First-principles data

Task: estimate the r²SCAN with HSE06 band edges result for a K atom occupying a Ba lattice site in Ba4Zr3O10 in No. 139 (4e site (0, 0, 0.3)).
Answer: zero phonon line (electron capture at charge 0) 3.97 eV, relaxation energy (electron capture at charge 0) 1.14 eV, mean phonon energy (electron capture at charge 0) 47 meV, lower bound on the Huang Rhys factor (electron capture at charge 0) 24.2, classical barrier to nonradiative capture (electron capture at charge 0) 1.74 eV and emission peak if radiative (electron capture at charge 0) 2.82 eV

Task: estimate the HSE06 result for the (11-1) face of Sn2OF5 in No. 12 (terminated by F over SnO, from the bulk band edges).
Answer: electron affinity 5.77 eV